1. P at the Σ9 (114)[1-10] symmetric tilt grain boundary in fcc Ir, 0.8 solute atoms per nm²: DFT (r2SCAN) (remark: this method missed its lab check; a lower structure may exist) segregation energy at the most stable site, relative to the most stable site in bulk Ir (negative = bound) -2.23 eV
2. diffusive transport of thorium along the Ir(111)/TiN(111) coincidence interface (TiN terminated by Ti), 16:13 coincidence cell, rotation angle 13.9°, TiN strained by 0.8% and 0.8%: DFT (PBEsol) (remark: the same calculation in r2SCAN missed its lab check; an idealized interface) segregation energy from the Ir lattice interior, most stable bulk site as reference (negative = stable segregation) -0.72 eV